PBEsol+D3(BJ) run on Ga3Al2NP4 (No. 8) finished: theoretical minimum direct band gap = 0.809 eV